Calculated properties

Compound, Symmetry, Theory, Shear modulus [GPa], Young's modulus [GPa], Poisson ratio, Density [g/cm³], Hydrostatic bulk modulus [GPa], Universal anisotropy index
intermetallic Na6ZnSn2, No. 12, r2SCAN, 10.7, 26.8, 0.25, 2.90, 17.4, 2.1
intermetallic MgNbPd2, No. 123, r2SCAN, 68.5, 177, 0.30, 8.66, 144, 0.70
intermetallic La3Rh4Zn4, No. 71, r2SCAN, 21.7, 60.6, 0.40, 8.43, 99.6, 2.4
BiTe2Br4, No. 2, r2SCAN+rVV10, 5.2, 14.1, 0.36, 5.29, 16.8, 1.3
Mg3ZnGa2, Cmmm, r2SCAN, 27.6, 71.1, 0.29, 4.26, 56.0, 0.19
CaPdGa2Al, Imm2, r2SCAN, 33.5, 88.1, 0.31, 5.43, 78.0, 0.33
SrCo2AsN, Cmcm, r2SCAN, 64.6, 158, 0.22, 6.61, 94.5, 0.26
intermetallic Ta4Mn3Ru, No. 47, r2SCAN, 129, 331, 0.29, 14.1, 260, 0.30
NiAs-type zirconium monotelluride, -, r2SCAN, 56.8, 143, 0.26, 7.53, 96.8, 2.1
ordered Hf0.75Ti0.25C, No. 221, r2SCAN, 191, 456, 0.19, 10.9, 245, 0.01
zirconium nickel arsenide ZrNi4As2, No. 136, r2SCAN, 71.7, 191, 0.33, 8.58, 187, 0.11
La(SH)2Br, P21/m, r2SCAN, 15.8, 40.4, 0.28, 3.81, 28.7, 0.85
intermetallic NbMoIr6, No. 187, r2SCAN, 203, 510, 0.26, 19.1, 351, 0.06
calcium manganese oxide CaMn4O8, No. 12, r2SCAN+U, 50.5, 127, 0.25, 3.80, 77.8, 2.8
intermetallic La3Ni7Al2, No. 166, r2SCAN, 39.9, 107, 0.34, 7.63, 108, 0.38
intermetallic PdCu2, No. 139, r2SCAN, 44.4, 123, 0.38, 10.2, 170, 11